Simulation summary

| formula | symmetry | system | experimental value | functional | result |
|---|---|---|---|---|---|
| tetragonal Li₂InI₃ | #115 | pressure: 4 GPa | - | HSE06 hybrid DFT | computed band gap 2.55 eV |
| rhombohedral CaMgSe₂ | #160 | - | - | DFT-LDA | mean atomic volume 22.1 Å^3/atom |
| tetragonal TiNi₄Al₅ | #123 | at the lattice parameters of CoNi₄Al₅ | - | DFT-LDA | density of states within about 0.2 eV of the Fermi energy 0.437 states/eV per atom |
| tetragonal Be₄CdTe₅ | #119 | -0.8% [001] uniaxial strain | - | DFT (PBEsol) | min. optical phonon freq. at Γ (imag. as negative) 39.59 cm^-1 |
| In4AlAs5 | I-4 | on the lattice of In4AlP5 | - | HSE06 hybrid DFT | computed lowest direct bandgap 1.492 eV |
| rhombohedral La₃FeBi | #160 | -2% equibiaxial strain in (0001) | - | DFT (PBEsol) | mean atomic volume 27.3 Å^3/atom |
| hexagonal ScSeF | #194 | - | - | DFT-LDA | C13 63.29 GPa; C33 185.9 GPa; C44 72.19 GPa; ν_H 0.283; polycrystalline longitudinal elastic wave velocity v_l 6.134 km/s; transverse acoustic velocity v_T in polycrystalline form 3.376 km/s |
| cubic MnAl | #221 | -0.8% equibiaxial strain in (110) | unstrained MnAl (τ, P4/mmm): ordered moment = 1.94 μB (for Mn) | r2SCAN meta-GGA | density of states within about 0.2 eV of the Fermi energy 0.512 states/eV per atom; mean carrier speed at the Fermi energy 5.512 10⁵ m/s; spin polarization near E_F -40.66 %; highest spin magnetic moment among all atomic sites 3.379 Bohr magnetons; average in-plane normal stress (+ tensile, − compressive) -2.007 GPa |